{"formula": "the first transition state in the aqueous cleavage of the Si-Si bond of SiF3-SiH2CH3 (a cluster model of carbon-doped silicon) by HF", "case": "3 further explicit waters, etchant at 1 mol/L, associative path; at this point: Si-F forms and H transfer", "xc": "ωB97M-V/SMD//B3LYP-D4", "Wiberg bond index of the Si–Si bond to the leaving group": 0.92, "central Si atomic charge (IAO) [e]": 1.64, "IAO atomic charge on the departing Si atom [e]": 0.60, "Si-F Wiberg bond order (forming bond)": 0.14}
{"formula": "α-cristobalite SiO2(101) with 4.9 single silanols per nm²", "case": "band of the O-H stretch of hydrogen-bonded OH bonded to Si (one mode per cell) at the reacting site before the step O-HfCl3* + MeOH → O-HfCl2(OMe)* + HCl (earlier: HfCl4 binds at O-H and loses Cl as HCl), 1.6 nm² cell", "xc": "r2SCAN+rVV10", "remark": "such values missed their lab check in r2SCAN+rVV10", "harmonic vibrational wavenumber ν̃ [cm^-1]": 3634, "harmonic wavenumber after deuteration (H → D) [cm^-1]": 2647}